Calculated properties

r2SCAN with a full core hole run on amorphous mixed oxide of indium, gallium and zinc in the atomic proportions 10:1:1, O atom (of a hydroxyl; neighbours Zn at 2.05 Å (which has 5 O), In at 2.26 Å (6 O), In at 2.27 Å (6 O); H at 0.968 Å; 0.97 Å from the defect) at interstitial H (charge +1; as a hydroxyl; nearest metals Zn at 2.5 Å, In at 2.7 Å, In at 2.8 Å, In at 2.8 Å and In at 3.4 Å) (remark: such values missed their lab check; a learned potential made the glass) finished: shift of the onset of the O K-edge absorption (relative to the same atom without the defect) = 1.95 eV, shift of the centroid of the O K-edge absorption (relative to the same atom without the defect) = 0.97 eV
r2SCAN with a full core hole run on amorphous mixed oxide of indium, gallium and zinc in the atomic proportions 3:1:1, O atom (of a hydroxyl; neighbours Zn at 1.96 Å (which has 4 O), Zn at 2.06 Å (4 O), In at 2.22 Å (6 O); H at 0.984 Å; 0.98 Å from the defect) at interstitial H (charge +1; as a hydroxyl; nearest metals Zn at 2.4 Å, Zn at 2.4 Å, In at 2.7 Å, In at 2.9 Å and Ga at 3.0 Å) (remark: such values missed their lab check; a learned potential made the glass) finished: shift of the onset of the O K-edge absorption (relative to the same atom without the defect) = 2.07 eV, shift of the centroid of the O K-edge absorption (relative to the same atom without the defect) = 1.00 eV